First-principles data

formula  method  remark  thermodynamic threshold energy at 0 K [eV]
gas-phase dissociative electron attachment e⁻ + Hf(vinyl)(OMe)3 → Hf(vinyl)(OMe)2 + OCH3⁻  r2SCAN-D4//ωB97X-D3(BJ)  not checked against measurements  3.64
gas-phase dissociative electron attachment e⁻ + TeHEt → TeEt + H⁻  CCSD(T)//ωB97X-D3(BJ)  not checked against measurements  1.99
gas-phase ion-pair formation e⁻ + In(SiMe3)Cl2 → In(SiMe3)Cl⁺ (rearranged) + Cl⁻ + e⁻  ωB97M-V//ωB97X-D3(BJ)  not checked against measurements  5.32
the gas-phase dissociative ionization e⁻ + MnCp(NH2) → MnCp⁺ + NH2 + 2 e⁻  r2SCAN-D4//ωB97X-D3(BJ)  not checked against measurements  9.95